DFT results

formula	space group	functional	formation energy [eV/atom]	lab value
monoclinic La₂PrRb₃Te₆	C2/m	r²SCAN+rVV10	-1.72	-
monoclinic AuSe₃SrY	C2/m	r²SCAN+rVV10	-1.66	-
rhombohedral SeSi₃Te₄Y₈	R3̄m	r²SCAN+rVV10	-1.49	-
monoclinic Br₆Cs₂GaNp	C2/m	r²SCAN+rVV10	-1.71	-
orthorhombic Ag₅PtSr₆	Cmmm	DFT (r2SCAN)	-0.33	-
C11H10BrF3N2O3S	P-1	r²SCAN+rVV10	-0.40	-
monoclinic Co(C₁₀H₈N₂)(C₂O₄)	C2	r²SCAN+rVV10	-0.30	-
Ba3Bi2	P-3m1	r²SCAN+rVV10	-1.16	-
cubic Bi₂CLa₆	Fm3̄m	r²SCAN+rVV10	-0.62	-
cubic GaNiRuV	F4̄3m	DFT (r2SCAN)	-0.38	-
hexagonal Cr₃Li₂NbO₈	P6₃mc	r²SCAN+U	-2.56	-
Rb2NpI2Cl4	I4/mmm	r²SCAN+U	-1.95	-
monoclinic FeLaNiO₆Zn	Cm	r²SCAN+U	-1.89	-
monoclinic calcium carbonate	P2₁	DFT (r2SCAN)	-2.42	CaCO3 (R-3c): formation enthalpy = -1207.6 kJ/mol (298 K)
Rb5AgP2	P63/mmc	r²SCAN+rVV10	-0.36	-
monoclinic Ag₃Al₂Ga₃	C2/m	DFT (r2SCAN)	0.10	-
tetragonal Al₂IrLaPt	P4/nmm	DFT (r2SCAN)	-1.12	-
monoclinic Li₃NpS₄	P2/c	DFT (r2SCAN)	-1.53	-
tetragonal Al₈PdTi₂	P4/mmm	DFT (r2SCAN)	-0.44	-
orthorhombic Cl₅LiRb₂Sr	Cmc2₁	r²SCAN+rVV10	-2.45	-
NaHoS2	R-3m	DFT (r2SCAN)	-2.15	-
Hf3NiPd3As4	Pm	DFT (r2SCAN)	-0.82	-
TlAgMnBr4	P21/m	r²SCAN+U+rVV10	-0.88	-
AgPb2IBr4	C2/m	r²SCAN+rVV10	-0.83	-